Calculated properties

Within r2SCAN+rVV10, the reaction O-SiMe(NMe2)2* + NH3 → O-SiMe(NH2)(NMe2)* + HNMe2 (co-reactant's ligand exchange; following O-H* + SiMe(NMe2)3 → O-SiMe(NMe2)2* + HNMe2; the grafted Si is bonded to one O of the surface) on α-cristobalite SiO2(101) with 4.9 single silanols per nm² (1.63 nm² cell) is found to have a ZPE(TS) − ZPE(adsorbed reactants) of 0.05 eV, a zero-point correction to E_TS − E(separated reactants) of 0.15 eV, a ZPE correction to the pre-reaction adsorption energy of 0.10 eV and a ZPE(separated products) − ZPE(separated reactants) of 0.11 eV.

Within r2SCAN+rVV10, the reaction O-H* + O-AlMe(OiPr)* → (O)2Al(OiPr)* + CH4 (later ligand exchange; following O-H* + AlMe2(OiPr) → O-AlMe(OiPr)* + CH4; the grafted Al is bonded to two O and one OH of the surface) on hydroxylated monoclinic HfO₂(001), with 7.6 bridging OH per nm² (1.06 nm² surface cell) is found to have a ZPE correction to the activation barrier of -0.11 eV and a change in zero-point energy on reaction to the separated products of -0.03 eV.

The reaction GeH4(g) + H* → GeH3* + H2(g) (exchange with a surface group; the molecule's H atom bonds to the surface group's H atom, and the rest of the molecule stays on the surface) at a surface N atom on H-covered InN(000-1) (H on three top atoms in four, 1.30 nm² cell) was studied in r2SCAN+rVV10 (remark: the saddle covers only part of the step), where its difference in zero-point energy between the transition state and the adsorbed state equals -0.20 eV and its zero-point vibrational contribution to the energy of the activated complex, relative to the separated reactants equals -0.17 eV.